Crystal, Space group, Method, Remark, Pugh's ductility index (B/G), Compressional wave velocity [km/s], Shear wave velocity [km/s], Debye velocity [km/s], Debye characteristic temperature [K], κ_min [W/m·K]
Sr₂CuSi₃, "Fmmm, No. 69", r2SCAN, "metallic, and in good metals electrons carry most of the heat", 1.23, 5.92, 3.70, 4.07, 429, 0.93
Mg₂CuAuAs₂, "Pm, No. 6", r2SCAN, "metallic, and in good metals electrons carry most of the heat", 3.02, 4.24, 2.03, 2.29, 257, 0.66
BaAuScTe₃, "P2₁/m, No. 11", r2SCAN+rVV10, -, 2.32, 2.97, 1.55, 1.74, 165, 0.35
Ti₅Mn₄Pt, "P4/mmm, No. 123", r2SCAN, "metallic, and in good metals electrons carry most of the heat", 1.67, 5.40, 3.12, 3.46, 429, 1.1
Y5Ir4Pd, P4/mmm, r2SCAN, "metallic, and in good metals electrons carry most of the heat", 3.39, 4.07, 1.87, 2.11, 230, 0.59
YNiCu₂, "Cmcm, No. 63", r2SCAN, "metallic, and in good metals electrons carry most of the heat", 2.99, 4.62, 2.22, 2.50, 298, 0.81
SrCaMg₄, "F-43m, No. 216", r2SCAN, "metallic, and in good metals electrons carry most of the heat", 1.52, 5.12, 3.03, 3.35, 322, 0.65
MoNiRu, P21/m, r2SCAN, "metallic, and in good metals electrons carry most of the heat", 2.56, 6.29, 3.19, 3.57, 450, 1.3
GeNb₂O₆, "Cc, No. 9", r2SCAN, -, 1.81, 6.13, 3.46, 3.84, 490, 1.3
SrY₂Ag₃, "P4/mmm, No. 123", r2SCAN, "metallic, and in good metals electrons carry most of the heat", 2.47, 3.62, 1.86, 2.08, 210, 0.47
La₂Mg₄PtAu, "Amm2, No. 38", r2SCAN, "metallic, and in good metals electrons carry most of the heat", 2.12, 3.83, 2.06, 2.30, 237, 0.53
YAgF₄, "I4₁/amd, No. 141", r2SCAN, -, 3.23, 4.94, 2.31, 2.60, 321, 0.91
VMn₄Al₃, "P4/mmm, No. 123", r2SCAN, "metallic, and in good metals electrons carry most of the heat", 1.42, 5.89, 3.55, 3.92, 484, 1.2
Ba3La2(CO3)5F2, C2/m, r2SCAN, -, 2.19, 4.99, 2.66, 2.97, 372, 1.0
Nb₂Co₃Ni₃, "Pmmm, No. 47", r2SCAN, "metallic, and in good metals electrons carry most of the heat", 1.97, 6.36, 3.50, 3.90, 509, 1.4
La₃Rh₂Ge₃, "Cmcm, No. 63", r2SCAN, "metallic, and in good metals electrons carry most of the heat", 3.44, 3.78, 1.73, 1.95, 204, 0.50
Cu₈Ga₂Al, "C2/m, No. 12", r2SCAN, "metallic, and in good metals electrons carry most of the heat", 3.10, 5.01, 2.38, 2.67, 346, 1.0
Mn₄GaAl₅, "C2/m, No. 12", r2SCAN, "metallic, and in good metals electrons carry most of the heat", 1.36, 6.25, 3.81, 4.21, 507, 1.3
MnFeV₄O₁₂, "C2, No. 5", r2SCAN+U, -, 2.20, 5.27, 2.80, 3.13, 388, 1.0
MnCoPt2, P4/mmm, r2SCAN, "metallic, and in good metals electrons carry most of the heat", 2.13, 4.58, 2.46, 2.75, 339, 0.91
Ba₂Cu₂AlF₁₂, "P-1, No. 2", r2SCAN, -, 2.17, 4.63, 2.48, 2.77, 351, 0.97
Na4Ga3Ge3O12Cl, P-43n, r2SCAN, -, 2.72, 5.07, 2.52, 2.83, 331, 0.87
CaRuN₃, "P2/m, No. 10", r2SCAN, "metallic, and in good metals electrons carry most of the heat", 1.80, 5.64, 3.19, 3.54, 452, 1.2
Sc₄Se₂S, "Cmmm, No. 65", r2SCAN, "metallic, and in good metals electrons carry most of the heat", 1.79, 5.72, 3.24, 3.60, 388, 0.89
Rh₇Pt₂, "P-31m, No. 162", r2SCAN, "metallic, and in good metals electrons carry most of the heat", 1.93, 5.71, 3.16, 3.52, 434, 1.1
Ca₂Pd₆Sn, "C2/m, No. 12", r2SCAN, "metallic, and in good metals electrons carry most of the heat", 3.19, 4.31, 2.03, 2.28, 254, 0.65
Ca₂Au₂ZnIn₃, "Cm, No. 8", r2SCAN, "metallic, and in good metals electrons carry most of the heat", 2.01, 3.69, 2.02, 2.25, 237, 0.54
CsTb₂Ag₃Se₅, "Cmcm, No. 63", r2SCAN+rVV10, -, 2.10, 3.44, 1.86, 2.07, 208, 0.45
Sr₂Ti₆O₁₁N₂, "Cm, No. 8", r2SCAN, -, 2.19, 7.33, 3.90, 4.36, 560, 1.6
La₃PtSe₂, "Immm, No. 71", r2SCAN+rVV10, "metallic, and in good metals electrons carry most of the heat", 2.50, 3.80, 1.94, 2.17, 212, 0.46
Ba3AlS4Cl, Pnma, r2SCAN+rVV10, -, 2.01, 4.35, 2.38, 2.66, 262, 0.56
NaMn7O12, Im-3, r2SCAN+U, "metallic, and in good metals electrons carry most of the heat", 2.39, 7.86, 4.07, 4.56, 634, 1.9